Computed values

bismuth cobalt vanadium oxide BiCoVO5 (space group P-1)
functional: r2SCAN+U
incompressibility: 61 GPa

cesium barium copper fluoride Cs2BaCu2F7 (space group I4/mmm)
functional: r2SCAN meta-GGA
E_f: -2.72 eV atom⁻¹

intermetallic Ba3MgIn (space group Cmcm)
functional: r2SCAN meta-GGA
second-order elastic constant C44: 10.1 GPa
second-order elastic constant C55: 8.8 GPa
second-order elastic constant C66: 10.0 GPa

intermetallic SrCaAu2Bi2 (space group P-3m1)
functional: r2SCAN+rVV10
E_f: -0.78 eV atom⁻¹

ErHBr2 (space group R3m)
functional: r2SCAN+rVV10
energy separation between the two highest valence bands: 0.95 eV

Ni5AuZn4 (space group P4/mmm)
functional: r2SCAN meta-GGA
CIELAB lightness: 80
redness (a*): -1
b*: 11
C* (CIELAB color): 11

SrSnB2S6 (space group R-3)
functional: r2SCAN meta-GGA
electron DOS mass m_de: 1.1 m_0
300 K effective density of conduction-band states N_C: 3e+19 cm^-3
energy difference between the first and second conduction bands: 1.56 eV
hole effective mass: 1.1 m_0
DOS effective mass m*_DOS (holes): 2.1 m_0
hole effective density of states (Nv) at room temperature: 7.7e+19 cm^-3

In3IBr2 (space group I4/mmm)
functional: r2SCAN + SOC
VB spin splitting: 0.00 meV
valence-band linear Rashba/Dresselhaus spin-splitting coefficient: 0.00 eV Å
spin splitting of the conduction band: 0.00 meV
conduction-band spin-splitting coefficient α: 0.00 eV Å

intermetallic ZrTiAl4 (space group F-43m)
functional: r2SCAN meta-GGA
bare intraband plasma frequency ħω_p: 1.76 eV
lowest plasmon excitation energy: 16.54 eV
solar energy absorption of an opaque layer: 42 %
light transmittance τ_v of a 10 nm layer: 17 %
interband ε_2 averaged over 800–2500 nm: 40

intermetallic NbCr4Sn (space group F-43m)
functional: r2SCAN meta-GGA
volume-normalised absorption cross-section of a small spherical particle in water over 400–700 nm: 9.6 μm²/μm³
volume-normalised absorption cross-section of a small spherical particle in water over 700–1350 nm: 2.6 μm²/μm³

C8H17BrN2 (space group P21)
functional: r2SCAN+rVV10
incompressibility: 13 GPa

BaAcO2Br (space group I4mm)
functional: r2SCAN+rVV10
distance to the convex hull: 35 meV/atom
E_coh per atom: 5.82 eV atom⁻¹
crystal density: 6.41 g/cm³
spin-orbit-corrected formation energy per atom: -3.166 eV atom⁻¹